First-principles data

| crystal | system | method | remark | reactant adsorption energy (negative if bound) [eV] | ΔE from infinitely separated reactants to infinitely separated products [eV] | reaction energy from separated reactants to separated products at the most favorable site found [eV] | net energy change for adsorption plus surface reaction, starting from separated reactants and excluding product desorption [eV] | desorption energy E_des of the gaseous product [eV] |
|---|---|---|---|---|---|---|---|---|
| amorphous SiO2 with a surface OH density of 4.1 nm⁻² | reaction (O)2SiH(NMe2)* + H2O → (O)2SiH(OH)* + HNMe2 (co-reactant's ligand exchange; following O-H* + SiH(NMe2)3 → O-SiH(NMe2)2* + HNMe2 and then O-H* + O-SiH(NMe2)2* → (O)2SiH(NMe2)* + HNMe2; the grafted Si is bonded to two O of the surface), simulation box cross-sectional area: 1.45 nm2 | r2SCAN+rVV10 | not checked against measurements; one patch of a glass that a learned potential made | -0.59 | -0.39 | -0.48 | -1.13 | 0.74 |